Computed values

Calculations on triclinic Fe4AsP3Te4 (P1) with r²SCAN (remark: doubtful) yield a harmonic average of the effective mass of holes over crystal directions of 1.097 m0. Calculations on K2InI5 (C2) with GGA-PBEsol (remark: doubtful) yield a harmonic average of the effective mass of holes over crystal directions of 1.655 m0. Calculations on rhombohedral ordered Hg0.25Zn0.75S0.75Se0.25 (R3m) with r²SCAN yield a harmonic average of the effective mass of holes over crystal directions of 0.344 m0. With MN15-L, we obtain for cubic ZrIrP (F-43m) a harmonic average of the effective mass of holes over crystal directions of 0.331 m0. Calculations on tetragonal YVS4 (I41/amd) with r²SCAN yield a harmonic average of the effective mass of holes over crystal directions of 1.165 m0. With TASK, we obtain for tetragonal PbSi7C8 (P-4m2) a harmonic average of the effective mass of holes over crystal directions of 0.827 m0. Calculations on YGaOSe2 (P4/nmm) with TPSS yield a harmonic average of the effective mass of holes over crystal directions of 0.447 m0. With GGA-PBEsol, we obtain for orthorhombic HgZn2S2Se (Imm2) a harmonic average of the effective mass of holes over crystal directions of 0.181 m0, a G_H of 24.51 GPa, an E_Hill of 65.62 GPa, a Poisson's ratio ν_H in the Hill approximation of 0.339 and a longitudinal sound velocity v_l (polycrystalline) of 4.114 km s⁻¹. With GGA-PBEsol, we obtain for hexagonal FrScSe2 (P63/mmc) a harmonic average of the effective mass of holes over crystal directions of 0.468 m0. Calculations on cubic Ba2ScBiO6 (Fm-3m) with rMS-RPBEl (remark: doubtful) yield a harmonic average of the effective mass of holes over crystal directions of 1.214 m0. Calculations on orthorhombic MgCd2SSe2 (Immm) with LAK yield a harmonic average of the effective mass of holes over crystal directions of 0.539 m0. Calculations on rhombohedral BeCdZn2S4 (R3m) with MGGAC yield a harmonic average of the effective mass of holes over crystal directions of 0.644 m0. Calculations on Hf4Au4In3Ga (P-43m) with r²SCAN yield a harmonic average of the effective mass of holes over crystal directions of 0.511 m0, a highest Gamma-point phonon wavenumber of the calculated cell of 183.4 cm-1 and a mixing energy relative to HfAuIn and HfAuGa in the F-43m structure of 8.794 meV/atom. With DFT-LDA, we obtain for orthorhombic ordered Cd0.5Hg0.25Zn0.25Te (Amm2) a harmonic average of the effective mass of holes over crystal directions of 0.082 m0. With r²SCAN, we obtain for orthorhombic PtSnS (Pca21) (remark: doubtful) a harmonic average of the effective mass of holes over crystal directions of 0.397 m0. Calculations on rhombohedral Sc2AsPO6 (R3m) with MS1 yield a harmonic average of the effective mass of holes over crystal directions of 5.152 m0 and a mixing energy relative to ScAsO3 and ScPO3 in the R3m structure of 4.887 meV/atom. With SCAN, we obtain for monoclinic MgScAlHfN4 (P2/m) a harmonic average of the effective mass of holes over crystal directions of 0.612 m0. With rVV10, we obtain for trigonal ordered VI0.25Br1.75 (P3m1) (remark: not the ground state) a harmonic average of the effective mass of holes over crystal directions of 2.681 m0, a G_H of 13.40 GPa, an E_Hill of 34.24 GPa, a highest Gamma-point phonon wavenumber of the calculated cell of 239.9 cm-1, a maximum site-projected spin moment of 2.689 μ_B and a mixing energy relative to VI2 and VBr2 in the P-3m1 structure of 6.285 meV/atom. Calculations on monoclinic IrSbP (P21/c) with GGA-PBEsol yield a harmonic average of the effective mass of holes over crystal directions of 0.431 m0, a G_H of 103.5 GPa, an E_Hill of 257.5 GPa, a Poisson's ratio ν_H in the Hill approximation of 0.244 and a longitudinal sound velocity v_l (polycrystalline) of 5.424 km s⁻¹. Calculations on cubic K3NbS4 (I-43m) with MGGAC yield a harmonic average of the effective mass of holes over crystal directions of 1.404 m0. Calculations on tetragonal Ca4AsS2Cl (I4/mmm) with mTASK yield a harmonic average of the effective mass of holes over crystal directions of 0.665 m0. Calculations on Ag3SbS2Te2 (C2) with r2SCAN+D4 (remark: doubtful: the gap is so narrow that the bands may be inverted) yield a harmonic average of the effective mass of holes over crystal directions of 0.517 m0. Calculations on tetragonal CaInAlTe4 (P4/nbm) with GGA-PBEsol yield a harmonic average of the effective mass of holes over crystal directions of 0.460 m0, a G_H of 15.47 GPa, an E_Hill of 39.16 GPa, a C11 of 40.86 GPa, a C12 of 22.65 GPa and a C13 of 14.02 GPa. With r²SCAN, we obtain for KAg3TiSe4 (P-43m) a harmonic average of the effective mass of holes over crystal directions of 0.661 m0.